Simulation summary

MgY₄Se₇ (Cm)
functional: PBEsol
ΔEf: -1.79 eV per atom

NiFeS₂ (P4̄m2)
functional: rVV10
ΔEf: -0.48 eV per atom

Hf₂TaIn (P4/mmm)
functional: RPA@r²SCAN
ΔEf: -0.10 eV per atom

Cr₂WNi₉ (P3̄m1)
functional: PBEsol
ΔEf: -0.01 eV per atom

LaScNi₄In₂ (P6̄m2)
functional: HSE06
ΔEf: -0.41 eV per atom

FeCoNi (I4mm)
functional: mBEEF
ΔEf: -0.08 eV per atom

NbRuGe (P6̄m2)
functional: rev-vdW-DF2
ΔEf: -0.32 eV per atom

Cu₂In (C2/c)
functional: MS0
ΔEf: 0.04 eV per atom
observed: Cu2In (η, P63/mmc): formation enthalpy = -24 kJ/mol